Crystal	Symmetry	Case	Method	Remark	Result	experiment
thortveitite-type Sc₂Si₂O₇	-	biaxial ε_∥ = -1.5%, (100) plane	DFT-LDA	-	energy difference ΔE with respect to the unstrained lattice 4.102 meV/atom; mean in-plane stress σ_∥ (positive = tensile) -3.613 GPa	-
PbGaAlS4	P4/nbm	-	DFT (PBEsol)	-	reciprocal of the direction-averaged inverse hole effective mass 0.414 m0; G_Hill 23.14 GPa; Young's modulus E in the Hill approximation 58.80 GPa; C11 66.20 GPa; C12 28.51 GPa	-
BSi₂As	I-42d, tetragonal	biaxial ε_∥ = +1%, (100) plane	DFT (PBEsol)	-	lowest optical phonon frequency at Γ (imaginary shown as negative) 144.5 1/cm	-
indium aluminum oxide (InAlO₃)	P2₁/m, monoclinic	-	DFT-LDA	doubtful	reciprocal of the direction-averaged inverse hole effective mass 1.880 m0	-
calcium mercury zinc telluride (CaHgZn₂Te₄)	I-4, tetragonal	-	rev-vdW-DF2	-	computed bandgap energy 0.63 eV	-
RaSrMgMoO₆	F-43m, cubic	-	r2SCAN+D3(BJ)	without LO-TO splitting	highest phonon wavenumber at q = 0 (without LO–TO splitting) 795 1/cm	-
platinum sulfide (PtS)	P4₂/m, tetragonal	-	HSE06 hybrid DFT	-	computed bandgap energy 1.24 eV	PtS (P42/mmc): optical gap 0.8 eV (298 K)
RbNa₂AgSO	Pmn2₁, orthorhombic	-	r2SCAN+D3(BJ)	doubtful: it includes the strain energy of another functional's geometry	ΔH_f -1.06 eV atom⁻¹	-